amorphous InGaZnO4, O atom (bonded to 3 In and 1 Ga; 3.26 Å from the defect) at interstitial H (charge -1; as H on metal; nearest metals In at 1.8 Å, In at 2.0 Å, Ga at 3.0 Å, Ga at 3.0 Å and In at 3.1 Å) by DFT-r2SCAN (remark: not checked against measurements; a learned potential made the glass; usually not the lowest form at this charge; includes a lasting rearrangement of the glass; without the cell's charged background, about 0.2 eV higher per unit of positive charge; with the core hole its sign may differ) → initial-state O 1s binding-energy shift (relative to its element's mean in the defect-free film) -0.11 eV, initial-state O 1s binding-energy shift (relative to the same atom without the defect) -0.23 eV